DFT results

With r2SCAN meta-GGA, we obtain for CuZnGe2O6 in C2/c a me* of 7.00 m₀.

With r2SCAN meta-GGA, we obtain for PtNa2H4 in I4/mmm a me* of 0.57 m₀.

With r2SCAN meta-GGA, we obtain for Hg2CuSrF8 in P-1 a me* of 0.69 m₀.

With r2SCAN meta-GGA, we obtain for ThCmO4 in I4_1/amd a me* of 8.00 m₀.